Calculated properties

r²SCAN gives Y5ScZn6 [No. 65] a wavelength of the dip in reflectivity of 400 nm and a R_min at the reflectivity dip of 46 %.